Computed values

crystal; space group; functional; result
cerium iridium bromide Ce₆IrBr₁₀; P-1; r2SCAN+U; "mean Bader basin volume (Ce) 23.2 Å³; mean Bader basin volume (Ir) 37.6 Å³; mean Bader basin volume (Br) 41.8 Å³"
HfCoPdAl; F-43m; r2SCAN meta-GGA; "mean Bader basin volume (Hf) 12.9 Å³; mean Bader basin volume (Co) 16.5 Å³; mean Bader basin volume (Pd) 22.0 Å³; mean Bader basin volume (Al) 9.4 Å³"
cubic Laves phase CaIr₂; -; r2SCAN meta-GGA; "mean Bader basin volume (Ca) 12.1 Å³; mean Bader basin volume (Ir) 20.6 Å³"
i-MAX Zr₂Cr₄Al₃C₃; -; r2SCAN meta-GGA; "mean Bader basin volume (Zr) 13.6 Å³; mean Bader basin volume (Cr) 11.1 Å³; mean Bader basin volume (Al) 16.3 Å³; mean Bader basin volume (C) 10.8 Å³"
LiMoSiO₄; Cmcm; r2SCAN+U; "mean Bader basin volume (Li) 3.1 Å³; mean Bader basin volume (Mo) 12.2 Å³; mean Bader basin volume (Si) 2.9 Å³; mean Bader basin volume (O) 13.8 Å³"
C17H15NO4; P1; r2SCAN+rVV10; "mean Bader basin volume (C) 10.2 Å³; mean Bader basin volume (H) 6.0 Å³; mean Bader basin volume (O) 16.2 Å³; mean Bader basin volume (N) 7.2 Å³"
intermetallic NbCo₄Ag; F-43m; r2SCAN meta-GGA; "mean Bader basin volume (Nb) 13.9 Å³; mean Bader basin volume (Co) 11.8 Å³; mean Bader basin volume (Ag) 16.0 Å³"
Sr₃CaMn₂FeO₁₀; I4mm; r2SCAN+U; "mean Bader basin volume (Sr) 15.5 Å³; mean Bader basin volume (Ca) 11.6 Å³; mean Bader basin volume (Mn) 6.5 Å³; mean Bader basin volume (Fe) 6.5 Å³; mean Bader basin volume (O) 12.2 Å³"
indium aluminum tin fluoride InAlSnF₆; Cm; r2SCAN+rVV10; "mean Bader basin volume (In) 26.0 Å³; mean Bader basin volume (Al) 3.0 Å³; mean Bader basin volume (Sn) 21.7 Å³; mean Bader basin volume (F) 14.0 Å³"
cerium tungsten oxide Ce₄WO₁₀; I4/m; r2SCAN+U; "mean Bader basin volume (Ce) 14.8 Å³; mean Bader basin volume (W) 11.7 Å³; mean Bader basin volume (O) 12.0 Å³"
ScSn; I41/amd; r2SCAN meta-GGA; "mean Bader basin volume (Sc) 12.9 Å³; mean Bader basin volume (Sn) 32.5 Å³"
copper manganese sulfide Cu₂MnS₃; C2/m; r2SCAN meta-GGA; "mean Bader basin volume (Cu) 12.3 Å³; mean Bader basin volume (Mn) 10.2 Å³; mean Bader basin volume (S) 22.5 Å³"
intermetallic Ba₃Pd₂Cu; Pnma; r2SCAN meta-GGA; "mean Bader basin volume (Ba) 31.6 Å³; mean Bader basin volume (Pd) 36.2 Å³; mean Bader basin volume (Cu) 21.4 Å³"
strontium titanium fluoride Sr₂TiF₇; P2₁/c; r2SCAN+U; "mean Bader basin volume (Sr) 15.7 Å³; mean Bader basin volume (Ti) 8.3 Å³; mean Bader basin volume (F) 13.5 Å³"
intermetallic Ca₂Pd₅Zn₄; Fmmm; r2SCAN meta-GGA; "mean Bader basin volume (Ca) 14.8 Å³; mean Bader basin volume (Pd) 22.5 Å³; mean Bader basin volume (Zn) 15.6 Å³"
intermetallic Ba₂Mg₄In₃Sn; P-4m2; r2SCAN meta-GGA; "mean Bader basin volume (Ba) 30.9 Å³; mean Bader basin volume (Mg) 10.4 Å³; mean Bader basin volume (In) 49.8 Å³; mean Bader basin volume (Sn) 45.1 Å³"
intermetallic YVFe₁₀Co; Imm2; r2SCAN meta-GGA; "mean Bader basin volume (Y) 14.2 Å³; mean Bader basin volume (V) 11.3 Å³; mean Bader basin volume (Fe) 13.3 Å³; mean Bader basin volume (Co) 13.7 Å³"
CrZrSbO₆; P4₂nm; r2SCAN+U; "mean Bader basin volume (Cr) 8.0 Å³; mean Bader basin volume (Zr) 10.0 Å³; mean Bader basin volume (Sb) 8.9 Å³; mean Bader basin volume (O) 12.8 Å³"
Sr₂Ca₂P₂O; I4/mmm; r2SCAN meta-GGA; "mean Bader basin volume (Sr) 20.5 Å³; mean Bader basin volume (Ca) 12.9 Å³; mean Bader basin volume (P) 41.3 Å³; mean Bader basin volume (O) 15.0 Å³"
LaAgZnF6; P42nm; r2SCAN meta-GGA; "mean Bader basin volume (Ag) 20.3 Å³; mean Bader basin volume (La) 19.5 Å³; mean Bader basin volume (Zn) 8.7 Å³; mean Bader basin volume (F) 15.9 Å³"
intermetallic ZnInGa₃; I4mm; r2SCAN meta-GGA; "mean Bader basin volume (Zn) 16.8 Å³; mean Bader basin volume (In) 24.1 Å³; mean Bader basin volume (Ga) 18.8 Å³"
ReGa4; Im-3m; r2SCAN meta-GGA; "mean Bader basin volume (Re) 20.8 Å³; mean Bader basin volume (Ga) 18.6 Å³"
BaSrAu; Pbca; r2SCAN meta-GGA; "mean Bader basin volume (Ba) 35.1 Å³; mean Bader basin volume (Sr) 31.0 Å³; mean Bader basin volume (Au) 55.7 Å³"
Sr6GaSi2; Immm; r2SCAN meta-GGA; "mean Bader basin volume (Sr) 26.1 Å³; mean Bader basin volume (Ga) 62.5 Å³; mean Bader basin volume (Si) 44.4 Å³"
C16H22CdN4O8; P-1; r2SCAN+rVV10; "mean Bader basin volume (N) 14.5 Å³; mean Bader basin volume (H) 4.4 Å³; mean Bader basin volume (Cd) 15.1 Å³; mean Bader basin volume (C) 9.4 Å³; mean Bader basin volume (O) 16.6 Å³"
tantalum cobalt germanide Ta₂Co₃Ge; P6₃/mmc; r2SCAN meta-GGA; "mean Bader basin volume (Ta) 14.1 Å³; mean Bader basin volume (Co) 11.9 Å³; mean Bader basin volume (Ge) 13.7 Å³"
terbium iron carbide Tb₂Fe₁₇C₃; R-3m; r2SCAN meta-GGA; "mean Bader basin volume (Tb) 15.6 Å³; mean Bader basin volume (Fe) 12.5 Å³; mean Bader basin volume (C) 10.5 Å³"
La2HCl3; C2/m; r2SCAN+rVV10; "mean Bader basin volume (La) 24.6 Å³; mean Bader basin volume (H) 10.9 Å³; mean Bader basin volume (Cl) 30.5 Å³"
intermetallic TiVCu₄Al₂; P4/mmm; r2SCAN meta-GGA; "mean Bader basin volume (Ti) 10.0 Å³; mean Bader basin volume (V) 11.2 Å³; mean Bader basin volume (Cu) 16.8 Å³; mean Bader basin volume (Al) 8.7 Å³"
rubidium potassium magnesium chloride RbK₂MgCl₅; Immm; r2SCAN+rVV10; "mean Bader basin volume (Rb) 29.2 Å³; mean Bader basin volume (K) 21.0 Å³; mean Bader basin volume (Mg) 5.4 Å³; mean Bader basin volume (Cl) 33.7 Å³"
intermetallic Ni₃Pt; C2/m; r2SCAN meta-GGA; "mean Bader basin volume (Ni) 10.6 Å³; mean Bader basin volume (Pt) 16.3 Å³"
intermetallic Sr₂RhZn; Amm2; r2SCAN meta-GGA; "mean Bader basin volume (Sr) 22.8 Å³; mean Bader basin volume (Rh) 38.0 Å³; mean Bader basin volume (Zn) 29.8 Å³"